We ran PBEsol (partly with r2SCAN force constants) + T-matrix and Boltzmann transport on substitutional W on the Ge site in rutile GeO2 in P4_2/mnm, #136 (q = +1, S = 1/2, no electron-phonon scattering, orientational average) (remark: the same calculation in r2SCAN missed its lab check on dopants that give free carriers; the defect's scattering is probably a little low; leaves out scattering by the defect's spin or reorientation) and found that its threshold defect concentration (10% decrease in lattice thermal conductivity κ_lat, 300 K) is 2.9e+19 cm^-3 and its threshold defect concentration (50% decrease in lattice thermal conductivity κ_lat, 300 K) is 5.1e+20 cm^-3. We ran HSE06 (partly with r2SCAN force constants) + T-matrix and Boltzmann transport on Ba on C's site in C in Fd-3m (charge -2, no free-carrier scattering) (remark: the same calculation in r2SCAN missed its lab check on dopants that give free carriers; from a small supercell, whose images affect the defect strongly) and found that its threshold defect concentration (10% decrease in lattice thermal conductivity κ_lat, 300 K) is 1.1e+18 cm^-3 and its threshold defect concentration (50% decrease in lattice thermal conductivity κ_lat, 300 K) is 1.4e+19 cm^-3. We ran PBEsol (partly with r2SCAN force constants) + T-matrix and Boltzmann transport on substitutional C on the Zn site in zinc-blende ZnSe (neutral charge state) (remark: the same calculation in r2SCAN missed its lab check; from a small supercell, whose images affect the defect strongly) and found that its threshold defect concentration (10% decrease in lattice thermal conductivity κ_lat, 300 K) is 9.4e+18 cm^-3 and its threshold defect concentration (50% decrease in lattice thermal conductivity κ_lat, 300 K) is 1.6e+20 cm^-3. When substitutional As on the O site in baddeleyite (ZrO2) (O_3c site, defect charge +5, As relaxed to an interstitial-like position next to the vacated site, without scattering by free carriers, averaged over x, y and z) is calculated with r2SCAN + T-matrix and Boltzmann transport (remark: this method missed its lab check on dopants that give free carriers; the defect's scattering is probably a little low; the host's anharmonic force constants fit less well than usual), the threshold defect concentration (10% decrease in lattice thermal conductivity κ_lat, 300 K) is 1.6e+19 cm^-3 and the threshold defect concentration (50% decrease in lattice thermal conductivity κ_lat, 300 K) is 2.4e+20 cm^-3.